Calculations on Ba6RhPt2Ag (space group R3) with DFT-r2SCAN yield a ΔH_f of -0.47 eV per atom.